* LaPSe [Pnma], neutral P monovacancy (V_P), 24-atom supercell: HSE06 hybrid DFT theoretical max. energy gap near EF 0.351 eV, theoretical energy gap between occupied and unoccupied states 0.351 eV, net magnetic moment of the simulation cell (spin only) 1 μ_B, maximum local spin moment 0.116 μ_B
* Nb2CN [Cmc2_1], As-on-N substitution (As_N), 1 of 8 replaced: DFT (PBEsol) N(E) within ~0.4 eV of EF 0.533 states/eV per atom
* InCr2Cl6 (11-20) [P-31m], 12.4 Å thin film: HISS (remark: doubtful: this k-mesh is coarse for a metal) ionization potential 7.33 eV
* In7Mg [Fm-3m], neutral Mg self-interstitial (Mg_i), 32-atom cell, Mg-rich growth conditions: PET-OMAD-S (machine-learned potential) ΔEf 0.84 eV
* Au2Ni7 [P-31m]: DFT-LDA N(E) within ~0.4 eV of EF 1.550 states/eV per atom, spin polarization near the Fermi level -61.74 %, maximum local spin moment 0.621 μ_B
* Al2PtBa2 (11-20) [R-3m], 8.6 Å thin film: DFT (PBEsol) E_surf 0.72 J/m^2
* GaInLi2Te4 [I-4], neutral Li-on-In antisite (Li_In), 40-atom simulation cell, with respect to the elemental phases: r2SCAN meta-GGA (remark: doubtful) ΔEf 1.50 eV
* rock-salt PbS (110), 12.5 Å thin film: HSE06@PBE ionization potential 4.92 eV [experimental value: PbS (Fm-3m): ionisation energy 5 eV (photoemission threshold)]
* Al5PtIr4 (110) [P4/mmm], 6.2 Å thin film: HSE06 hybrid DFT N(E) within ~0.2 eV of EF 0.387 states/eV per atom
* GaRhZr (10-10) [P-62m], 18.7 Å thin film: HSE06 hybrid DFT work function Φ 4.03 eV
* Ga2Cu2ScMg [P-3m1], Ag-on-Cu substitution (Ag_Cu), 1 of 12 replaced: SOGGA N(E) within ~0.4 eV of EF 0.417 states/eV per atom
* RbTlI2 [R3m]: DFT-LDA theoretical max. energy gap near EF 2.721 eV, theoretical energy gap between occupied and unoccupied states 2.721 eV
* HfSe3 [P2_1/m], 2D form, 2-layer stack: mBEEF ionization potential 5.78 eV
* ReWTaS6 [Cm]: SevenNet-0+D3(BJ) (machine-learned potential) bulk modulus B0 63 GPa
* Hf3Co2Si4 (110) [C2/m], 14.2 Å thin film: HSE03 (remark: doubtful: it includes the strain energy of another functional's geometry) E_surf 2.10 J/m^2
* ZnSn3Mg2O6 [Pm], neutral Mg monovacancy (V_Mg) (site 1 of 2), 24-atom simulation cell, with respect to the elemental phases: r²SCAN+rVV10 (remark: doubtful: it includes the strain energy of another functional's geometry) ΔEf 6.22 eV